Computed values

gaseous CH2CHOH, N2 bath gas at 100 Pa, reactant at 10 Pa / unimolecular rate theory on CCSD(T)//PBE0-D3(BJ) (remark: the same calculation in ωB97M-V missed its lab check on main-group rates; faster routes may be missing) / log10(k_tot/s⁻¹) for one-step unimolecular decomposition at 100 °C: -32.7 / log10(k_tot/s⁻¹) for one-step unimolecular decomposition at 200 °C: -22.7 / log10(k_tot/s⁻¹) for one-step unimolecular decomposition at 300 °C: -16.1 / log10(k_tot/s⁻¹) for one-step unimolecular decomposition at 400 °C: -11.5 / temperature giving a total first-order rate constant of 0.01 s⁻¹ for one-step unimolecular decomposition: 800 °C